Simulation summary

the second transition state in the aqueous oxidation of the Si-Si bond of Si(OH)3-Si(SiH3)(GeH3)2 (a cluster model of SiGe) by HO2⁻, 3 further explicit waters, etchant at 1 mol/L, multistep oxidation; at this point: Si-O forms, Si-Si breaks, O-O breaks and H transfer by B3LYP-D4/C-PCM => r(Si–Si_leaving) 2.480 angstrom, imag. freq. (abs. value) 445 1/cm
zinc selenide, In–Li complex (InZn–LiZn), charge 0, Cs symmetry by PBEsol at r2SCAN's lattice => mean bond length d_Li–Se from the defect Li to its 4 nearest Se atoms (64-atom host supercell, 1×1×1 k-mesh) 2.465 angstrom
bilayer of GaSe-type Ga2SeTe (Te-Ga-Ga-Se from the bottom) on ZrSe2 midway between AbC AccA and AbC BaaB stacking, sites lettered from the bottom, anions in capitals, strained to a common lattice by LDA (remark: not checked against measurements; rough, as the gap is nearly or fully closed) => energy relative to AbC AccA stacking 33.02 meV per unit cell, interlayer gap Δz between the interfacial atomic planes 3.204 angstrom, electrostatic potential step Δφ across the slab (vacuum above minus below) 145.0 mV
transition state of the gas-phase ligand exchange WH2Cp2 + Al(N(CH3)2)3 → WH(N(CH3)2)Cp2 + AlH(N(CH3)2)2, singlet path by ωB97X-D3(BJ) => forming Al–H bond length 1.62 angstrom, Mayer bond order between the bond-forming Al and H atoms 0.69
compacted SiO₂ glass, reaction Si-O + NH3 → Si-NH2 + H-O of one molecule with one Si-O bond, at one 1.62 Å bond picked as typical, with the attacked Si bonded to 4 O, and the leaving O to 2 Si at an angle of 137° to the bond, in the product by r2SCAN+rVV10 (remark: the glass is a bond-switching model; other bonds change too; the attacked bond doesn't fully break) => r(Si_attacked–O_leaving) 1.96 angstrom, distance from the molecule-derived N to the attacked Si site 1.82 angstrom, distance between the N of the molecule and the transferred H 3.13 angstrom, separation between the departing oxygen and the hydrogen being transferred 0.97 angstrom
tungsten carbide (P6̄m2, #187), randomly placed Mo atoms on W sites, 2.9 per 100 lattice sites, or 6% of the W sites by LDA on PBEsol geometries => electronic density of states at the Fermi energy, N(EF) 0.16 states/(eV atom)
oxidative addition reaction Ir(CH₂CHCH₂)(CO)₃ + CH₃OH → IrH(CH₂CHCH₂)(CH₃O)(CO)₃ in the gas phase by PW6B95-D3(BJ)//ωB97X-D3(BJ) (remark: the same calculation in ωB97M-V missed its lab check on transition metals' reaction enthalpies) => 298 K reaction enthalpy 69.6 kJ/mol
Al₈SbAs₇ (F4̄3m, #216), interstitial Cr atom (Crᵢ), an ordered alloy by r2SCAN with HSE06 band edges (remark: a lower state may be missing; a charge may not be stable; a further charge may be stable) => most positive stable charge state 2 e
Ta(CH₃O)₂(OH)₃ + H₂O → Ta(CH₃O)(OH)₄ + CH₃OH (gas-phase protonolysis) by transition-state theory with Eckart tunneling on CCSD(T)//ωB97X-D3(BJ) (remark: the same calculation in ωB97M-V missed its lab check on rates; overstated, as the saddle lies below the reactants; its basis overbinds saddles with such heavy atoms, so the barrier is probably too low) => log10(k∞/cm³ molecule⁻¹ s⁻¹) at 100 °C -13.5, log10(k∞/cm³ molecule⁻¹ s⁻¹) at 200 °C -13.5, log10(k∞/cm³ molecule⁻¹ s⁻¹) at 300 °C -13.5, log10(k∞/cm³ molecule⁻¹ s⁻¹) at 400 °C -13.4
gaseous S(NEt2)2, name: bis(diethylamido)sulfur by ωB97X-D3(BJ) => zero-point vibrational energy 7.672 eV
atomic C adsorbed on Al-terminated γ-TiAl(110) precovered with 17.5 Al per nm², 1.37 nm² cell by optB88-vdW//rev-vdW-DF2 (remark: the same calculation in rev-vdW-DF2 missed its lab check on clean surfaces) => ΔE_form (ref. CH₄(g) and H₂(g)) 2.00 eV, shift in adsorption energy vs. the clean surface (positive if weaker) 0.82 eV
alpha-Al2O3 (R-3c), Mg on Al's site, charge +1, spin 1, about C1 symmetry, nucleus: Al with 6 O at 1.83 to 1.99 Å, 6.6 Å from the atom with the most spin by PBEsol on HSE06 geometries (remark: the isotropic part lacks core polarization) => ²⁷Al isotropic hyperfine coupling constant -7.72 MHz, ²⁷Al dipolar hyperfine coupling b (A∥ = a_iso + 2b) 0.19 MHz
amorphous indium gallium zinc oxide with an atomic ratio of In:Ga:Zn = 2:1:3, O atom (bonded to 2 In and 2 Zn; to 1 In and 2 Zn without the defect; 2.81 Å from the defect) at interstitial H (charge -1; as H on metal; nearest metals Zn at 1.5 Å, Zn at 1.8 Å, Zn at 1.9 Å, Zn at 2.9 Å and Zn at 3.4 Å) by r²SCAN (remark: not checked against measurements; a learned potential made the glass; usually not the lowest form at this charge; includes a lasting rearrangement of the glass; without the cell's charged background, about 0.2 eV higher per unit of positive charge; with the core hole its sign may differ) => O 1s binding energy shift in the initial-state approximation, relative to the O mean in the pristine film -0.20 eV, O 1s BE shift (initial state only, same atom, defective minus pristine) 0.54 eV
*Co(CH₂CHCH) → *Co + *CH₂CHCH on CoSi₂(110), Co/Si-terminated by harmonic transition-state theory on RPBE//rev-vdW-DF2 (remark: the barrier may be far too high, as the top wasn't joined to the reactant; no saddle, as the path falls straight to the products) => log10 k_fwd (s⁻¹) at 200 °C 10.0, log10 k_fwd (s⁻¹) at 300 °C 10.6, log10 k_fwd (s⁻¹) at 400 °C 10.9, log₁₀(k_−1/s⁻¹), reverse step, per site with θ = 1 for each reacting adsorbate, T = 300 °C 3.5
the aqueous cleavage of the Si-N bond of Si(OPO(OH)2)(OH)2-NHSiH3 (a cluster model of nitride in phosphoric acid) by HF with H3O⁺, 3 further explicit waters, etchant at 1 mol/L, its parts already together, associative path by PBE0-D3(BJ)/SMD//B3LYP-D4 (remark: this method missed its lab check) => Gibbs energy change ΔG for forming the prereaction complex from the separated reactants at 25 °C -10.7 kJ/mol
β-gallium(III) oxide, Zn–Li complex (Zn_Ga–Liᵢ), in its lowest form at each charge by HSE06 (remark: the supercell may bias an open shell's anisotropy; its two charges lie on unlike sites or axes; a charge isn't stable at this strain; not checked against measurements) => Fermi level above EV at which the stable charge state changes between +1 and 0, with -2% biaxial strain in the (001) plane 0.432 eV
bare CuO(111), reaction CuCl2* + TMEDA(g) → CuCl2(TMEDA)* (TMEDA = tetramethylethylenediamine) at a top Cu atom (originally bonded to 3 O), 1.39 nm² cell by rev-vdW-DF2//r2SCAN+rVV10 (remark: not checked against measurements; a state may be metastable; another spin state is close in energy; its electronic state is in doubt; r2SCAN+rVV10 distorts this crystal's cell) => reaction energy ΔE for taking up the ligand -1.21 eV
reaction Ni(iPr-dad)2* → Ni(iPr-dad)* + iPr-dad* on Al/Ni-terminated NiAl(110) precovered with 12.2 Al per nm², 1.64 nm² cell, iPr-dad: 1,4-diisopropyl-1,4-diazabutadiene by RPBE//rev-vdW-DF2 (remark: the barrier may be too high, as the path starts above the reactants' lowest state; no saddle was found on the path; the reactant is unbound in this method, so this means little) => ΔE_max of the proposed path vs. adsorbed reactant 1.87 eV
reaction Rh(EtCp)(cod)* + H* → Rh(cod)* + EtCpH* on Rh(100), EtCpH: 1-ethylcyclopentadiene, cod: 1,5-cyclooctadiene by r2SCAN+rVV10//rev-vdW-DF2 (remark: the same calculation in rev-vdW-DF2 missed its lab check; an adsorbed state has a lower form, perhaps behind a barrier; may include the slab's own magnetism; the program warned about an electronic state; only an estimate, as no saddle converged) => Ea relative to separately adsorbed reactants 0.87 eV
cadmium telluride (F4̄3m, #216), in compression along [110], other stresses relaxed by r²SCAN (remark: past the first instability in r2SCAN) => lateral strain ε_lat normal to the plane containing the load axis and [001] at 12% longitudinal compressive strain 0.5 %, lateral strain ε_lat normal to the plane containing the load axis and [001] at 14% longitudinal compressive strain 0.6 %, lateral strain ε_lat normal to the plane containing the load axis and [001] at 16% longitudinal compressive strain 0.8 %, lateral strain ε_lat normal to the plane containing the load axis and [001] at 18% longitudinal compressive strain 1.0 %, lateral strain ε_lat normal to the plane containing the load axis and [001] at 20% longitudinal compressive strain 1.4 %, lateral strain ε_lat normal to the plane containing the load axis and [001] at 22% longitudinal compressive strain 2.0 %
reactant complex (RC) of the protolysis Hf(CH₃O)₃F(g) + CH₃OH(g) → Hf(CH₃O)₄(g) + HF(g), singlet by r2SCAN-D4//ωB97X-D3(BJ) (remark: not checked against measurements) => enthalpy relative to the separated reactants at 298 K -59.6 kJ/mol
amorphous In-Ga oxide (In:Ga = 1:2), O atom (bonded to 1 In and 2 Ga at 1.84 to 2.12 Å) (the lower in coupling of 2 such), defect-free, quenched sample 4 by r2SCAN with semicore states (remark: such values missed their lab check; a learned potential made the glass) => nuclear quadrupole coupling constant C_Q of ¹⁷O 4.77 MHz
interstitial W atom in normal-density a-SiO₂ generated by bond switching, charge +3, Fermi level at mid-gap, mean over cells' lowest sites by HSE06 on r2SCAN geometries (remark: not checked against measurements; the glass is a bond-switching model) => formation energy with μ_W set to the energy of an isolated W atom 1.08 eV
H interstitial in amorphous In-Sn-O (In:Sn = 9:1), 153-atom sample no. 2 by HISS + transition-state theory with r2SCAN prefactors (remark: a learned potential made the glass; the activation energy is too high, to judge by measurements on In-Ga-Zn oxides) => log₁₀ Dq (cm² s⁻¹), q = +1, at 100 °C -16.0, log₁₀ Dq (cm² s⁻¹), q = +1, at 200 °C -12.9, log₁₀ Dq (cm² s⁻¹), q = +1, at 300 °C -11.0, log₁₀ Dq (cm² s⁻¹), q = +1, at 400 °C -9.6